{"compound": "AgAl2AuLa", "space_group": "I-4m2", "method": "r²SCAN", "Vzz at the Au nucleus [×10²¹ V/m²]": -3.48, "asymmetry parameter η of the Au EFG tensor": 0.00, "magnitude of the Au quadrupole coupling constant [MHz]": 46.0, "highest ν_NQR(Au) [MHz]": 23.0}
{"compound": "InPt2Sn2", "space_group": "P6_3/mmc", "method": "r²SCAN", "Vzz at the Pt nucleus [×10²¹ V/m²]": -18.6, "asymmetry parameter η of the Pt EFG tensor": 0.00}
{"compound": "Mg6PdPt2", "space_group": "P-3m1", "method": "r²SCAN", "Vzz at the Pt nucleus [×10²¹ V/m²]": -2.38, "asymmetry parameter η of the Pt EFG tensor": 0.00}
{"compound": "Ti3Pt2Si3", "space_group": "Cmcm", "method": "r²SCAN", "Vzz at the Pt nucleus [×10²¹ V/m²]": -11.0, "asymmetry parameter η of the Pt EFG tensor": 0.67}
{"compound": "AuPdSc2", "space_group": "P4/mmm", "method": "r²SCAN", "Vzz at the Au nucleus [×10²¹ V/m²]": -3.09, "asymmetry parameter η of the Au EFG tensor": 0.00, "magnitude of the Au quadrupole coupling constant [MHz]": 40.9, "highest ν_NQR(Au) [MHz]": 20.5}
{"compound": "MnPt4Cu4", "space_group": "I4/mmm", "method": "r²SCAN", "Vzz at the Pt nucleus [×10²¹ V/m²]": 4.50, "asymmetry parameter η of the Pt EFG tensor": 0.81}
{"compound": "AgCl5Cs2Hg", "space_group": "Cmc2_1", "method": "r²SCAN+rVV10", "Vzz at the Hg nucleus [×10²¹ V/m²]": -21.0, "asymmetry parameter η of the Hg EFG tensor": 0.66, "magnitude of the Hg quadrupole coupling constant [MHz]": 196, "highest ν_NQR(Hg) [MHz]": 105}
{"compound": "HgMn4PaS8", "space_group": "R3m", "method": "r²SCAN", "Vzz at the Hg nucleus [×10²¹ V/m²]": -20.8, "asymmetry parameter η of the Hg EFG tensor": 0.00, "magnitude of the Hg quadrupole coupling constant [MHz]": 194, "highest ν_NQR(Hg) [MHz]": 97.1}
{"compound": "AuBiCa", "space_group": "P6_3mc", "method": "r²SCAN+rVV10", "Vzz at the Au nucleus [×10²¹ V/m²]": 5.41, "asymmetry parameter η of the Au EFG tensor": 0.00}
{"compound": "Cu2IrLa2", "space_group": "C2/m", "method": "r²SCAN", "Vzz at the Ir nucleus [×10²¹ V/m²]": -31.2, "asymmetry parameter η of the Ir EFG tensor": 0.77, "magnitude of the Ir quadrupole coupling constant [MHz]": 615, "highest ν_NQR(Ir) [MHz]": 336}
{"compound": "IrPd3Ti8", "space_group": "P4/mmm", "method": "r²SCAN", "Vzz at the Ir nucleus [×10²¹ V/m²]": -14.3, "asymmetry parameter η of the Ir EFG tensor": 0.00, "magnitude of the Ir quadrupole coupling constant [MHz]": 282, "highest ν_NQR(Ir) [MHz]": 141}
{"compound": "CeGe3Ir", "space_group": "I4mm", "method": "r²SCAN", "Vzz at the Ir nucleus [×10²¹ V/m²]": -11.0, "asymmetry parameter η of the Ir EFG tensor": 0.00, "magnitude of the Ir quadrupole coupling constant [MHz]": 218, "highest ν_NQR(Ir) [MHz]": 109}
{"compound": "CaAu4Ga2", "space_group": "I4/mmm", "method": "r²SCAN", "Vzz at the Au nucleus [×10²¹ V/m²]": 10.4, "asymmetry parameter η of the Au EFG tensor": 0.85}
{"compound": "AuS2SeSn4", "space_group": "P2/m", "method": "r²SCAN", "Vzz at the Au nucleus [×10²¹ V/m²]": -15.0, "asymmetry parameter η of the Au EFG tensor": 0.51, "magnitude of the Au quadrupole coupling constant [MHz]": 198, "highest ν_NQR(Au) [MHz]": 103}
{"compound": "IrSn8Sr4", "space_group": "Pmm2", "method": "r²SCAN", "Vzz at the Ir nucleus [×10²¹ V/m²]": -10.0, "asymmetry parameter η of the Ir EFG tensor": 0.15, "magnitude of the Ir quadrupole coupling constant [MHz]": 198, "highest ν_NQR(Ir) [MHz]": 99.5}
{"compound": "Fe4NiPt", "space_group": "Pmmm", "method": "r²SCAN", "Vzz at the Pt nucleus [×10²¹ V/m²]": -8.78, "asymmetry parameter η of the Pt EFG tensor": 0.80}
{"compound": "PtSr3Zn", "space_group": "P2_1/m", "method": "r²SCAN", "Vzz at the Pt nucleus [×10²¹ V/m²]": -13.3, "asymmetry parameter η of the Pt EFG tensor": 0.83}
{"compound": "BaCa3Ir", "space_group": "Pm-3m", "method": "r²SCAN", "Vzz at the Ir nucleus [×10²¹ V/m²]": -1.56, "asymmetry parameter η of the Ir EFG tensor": 0.00, "magnitude of the Ir quadrupole coupling constant [MHz]": 30.7, "highest ν_NQR(Ir) [MHz]": 15.4}
{"compound": "Cu2HgSiS4", "space_group": "Pmn21", "method": "r²SCAN", "Vzz at the Hg nucleus [×10²¹ V/m²]": 7.47, "asymmetry parameter η of the Hg EFG tensor": 0.51}
{"compound": "Ba3InSr4", "space_group": "P4/mmm", "method": "r²SCAN", "Vzz at the In nucleus [×10²¹ V/m²]": -5.77, "asymmetry parameter η of the In EFG tensor": 0.00, "magnitude of the In quadrupole coupling constant [MHz]": 108, "highest ν_NQR(In) [MHz]": 18.0}
{"compound": "F6IrKNi", "space_group": "Imma", "method": "r²SCAN+U", "Vzz at the Ir nucleus [×10²¹ V/m²]": 9.54, "asymmetry parameter η of the Ir EFG tensor": 0.29, "magnitude of the Ir quadrupole coupling constant [MHz]": 188, "highest ν_NQR(Ir) [MHz]": 95.5}
{"compound": "F11Os2Sr", "space_group": "I4/mcm", "method": "r²SCAN", "Vzz at the Os nucleus [×10²¹ V/m²]": -17.7, "asymmetry parameter η of the Os EFG tensor": 0.96}
{"compound": "Ca2Ga4Ir3Pt", "space_group": "P-4m2", "method": "r²SCAN", "Vzz at the Pt nucleus [×10²¹ V/m²]": 27.8, "asymmetry parameter η of the Pt EFG tensor": 0.00}
{"compound": "CaGa2IrPt", "space_group": "P4/nmm", "method": "r²SCAN", "Vzz at the Ir nucleus [×10²¹ V/m²]": 26.9, "asymmetry parameter η of the Ir EFG tensor": 0.00, "magnitude of the Ir quadrupole coupling constant [MHz]": 531, "highest ν_NQR(Ir) [MHz]": 266, "Vzz at the Pt nucleus [×10²¹ V/m²]": -7.95, "asymmetry parameter η of the Pt EFG tensor": 0.00}